NaNiMn₂O₆ in C2/m, monoclinic was studied in r2SCAN+U, where its net spin moment equals 0.50 Bohr magnetons per atom.